Calculated properties

crystal & symmetry & case & theory & remark & result \\
\hline
Co₃NiCu₃ & R3m, No. 160 & - & EAM (force field) & without LO-TO splitting & ω_max(Γ) 304 1/cm \\
CuAlI₄ & I-4, No. 82 & In-for-Al substitution (In_Al), 1 out of 5 & MACE-MPA-0 (machine-learned potential) & - & substitutional energy 0.7 eV \\
Ta₂W₂Mo & R-3m, No. 166 & - & MACE-MPA-0 (machine-learned potential) & - & lowest zone-center optical phonon frequency (negative if imaginary) 148.5 1/cm \\
IrCuAl₂ & Fm-3m, No. 225 & neutral antisite Cu on the Al sublattice (Cu_Al), 32-atom supercell, elemental reference states & DFT-PBEsol & - & energy of formation 0.9 eV \\
Cu₂CoBr₄ & I-42m, No. 121 & (101)-oriented surface, 14.8 Å thick & HISS & - & largest on-site spin moment 2.699 μB \\
PbTe3 & P4/nmm & (100) surface, 11.2 Å film & r2SCAN+rVV10 & doubtful: it includes the strain energy of another functional's geometry & surface energy per unit area 0.4 J/m^2 \\
SrMg5Sn2O & Cm & - & MS-PBEl & doubtful: it includes the strain energy of another functional's geometry & ΔEf -0.6 eV per atom \\
δ-SrSiO₃ & - & Na-for-Sr substitution (Na_Sr) (site 3 of 3), 1 out of 6 & DFT-r2SCAN & - & cell length a 6.942 Å; lattice parameter b 6.929 Å; c-axis lattice parameter 9.831 Å; average distance from the impurity site to the 6 nearest atoms 2.570 Å; change in average atomic volume -0.233 % \\
Co₇Ni₂ & P-31m, No. 162 & - & PET-OMat-S (machine-learned potential) & - & ΔEf 0.0 eV per atom \\
Ni₆GaAl₅ & Cmmm, No. 65 & (010)-oriented surface, 18.3 Å thick & DFT-r2SCAN & - & D(E) averaged from about 0.2 eV below to about 0.2 eV above EF 0.441 states/eV per atom \\
La3NbO7 & Cmcm & Bi substituting for Nb, 1 in 4 & DFT-PBEsol & - & substitutional energy 6.8 eV \\
Pd₃Se₂ & R32, No. 155 & (0001)-oriented surface, 10.4 Å thick & DFT-HSE06 & - & calculated bandgap 0.0 eV \\
Ru3CuAl6 & Amm2 & neutral Al vacancy (site 2 of 6), 30-atom cell & AM05 & - & D(E) averaged from about 0.4 eV below to about 0.4 eV above EF 0.368 states/eV per atom \\
VB₃ & C2/m, No. 12 & - & r2SCAN+rVV10 & - & volume per atom 8 Å^3/atom \\
Ga5P2Sb3 & Imm2 & (100) surface, 4.1 Å film & PBEsol+D3(BJ) & doubtful: it includes the strain energy of another functional's geometry & surface energy per unit area 0.8 J/m^2 \\
Ta₄CN & C2/m, No. 12 & (010)-oriented surface, 4.6 Å thick & HISS & doubtful: it includes the strain energy of another functional's geometry & surface energy per unit area 3.5 J/m^2 \\
CuBiO3 & - & (001) film, about 13 Å thick (on the ordered crystal's own axes) & HSEsol+SOC & - & calculated bandgap 1.7 eV \\
Ba₃CaMg₂ & P4/mmm, No. 123 & (101)-oriented surface, 8.2 Å thick & DFT-PBEsol & - & D(E) averaged from about 0.2 eV below to about 0.2 eV above EF 1.216 states/eV per atom \\
Al3PAs2 & I-4m2 & (100) surface, 7.9 Å film & DFT-PBEsol & - & surface energy per unit area 0.9 J/m^2 \\
CaAu₂Ge₂ & I4/mmm, No. 139 & Al-for-Ge substitution (Al_Ge), 1 out of 10 & DFT-PBEsol & - & substitutional energy -0.3 eV \\
Nb₂CoRh & C2/m, No. 12 & - & DFT-HSE06 & doubtful: it includes the strain energy of another functional's geometry & NbRh–NbCo mixing energy (Pmma endmembers as reference) 31.35 meV atom⁻¹ \\
Sc₂C₃N₆ & R-3c, No. 167 & Ga-for-C substitution (Ga_C), 1 out of 12 & DFT-PBEsol & - & substitutional energy 3.5 eV \\
Ta₃Nb₂W₅ & P2/m, No. 10 & (110)-oriented surface, 9.5 Å thick & DFT-r2SCAN & - & work function φ 4.0 eV \\
SnS & Cmc2₁, No. 36 & 2D form, 5L & r2SCAN+rVV10 & - & cleavage energy 0.5 J/m^2 \\
Hf₂InN & P6₃/mmc, No. 194 & neutral antisite Hf on the In sublattice (Hf_In), 32-atom supercell, elemental reference states & DFT-r2SCAN & - & energy of formation 0.7 eV \\
Ba₂GeBi₅ & I4mm, No. 107 & neutral vacant Ge site (Va_Ge), 32-atom simulation cell & HSE12s & doubtful: the cells may differ in a second way, such as a distortion that only some of them made, so their differences needn't come from the stated change & D(E) averaged from about 0.4 eV below to about 0.4 eV above EF 0.433 states/eV per atom \\
YbZn₁₁ & I4₁/amd, No. 141 & - & MACE-MPA-0 (machine-learned potential) & - & ΔEf -0.2 eV per atom \\
Ga₃AlAs₃Sb & R3m, No. 160 & (11-20)-oriented surface, 4.1 Å thick & HSEsol & - & E_vac − E_VBM 5.7 eV \\
Pd4Au5 & I4/mmm & (100) surface, 8.5 Å film & DFT-PBEsol & - & work function φ 5.1 eV \\
Ta3NbSe3S3 & Pm & - & DFT (LDA) & - & D(E) averaged from about 0.4 eV below to about 0.4 eV above EF 0.445 states/eV per atom \\
NiAgF₂ & R-3m, No. 166 & (11-20)-oriented surface, 4.4 Å thick & DFT-PBEsol & - & surface energy per unit area 0.7 J/m^2 \\
Zr₅Ni₂ & P-1, No. 2 & neutral antisite Ni on the Zr sublattice (Ni_Zr) (site 3 of 3), Zr-rich case, periodic cell with 28 atoms & DFT-r2SCAN & - & energy of formation 1.1 eV \\